1. ScB4 [P4/mbm], neutral scandium vacancy, Sc-rich growth conditions: r2SCAN defect formation energy 4.01 eV
2. sphalerite (zinc monosulfide), silver-vacancy pair (Ag_{Zn}–V_{S}): r2SCAN binding energy (positive if they attract) (Ag_Zn(-1) + v_S(+2) → Ag_Zn–v_S(+1)) 1.26 eV, binding energy (positive if they attract) (Ag_Zn(-1) + v_S(0) → Ag_Zn–v_S(-1)) 1.56 eV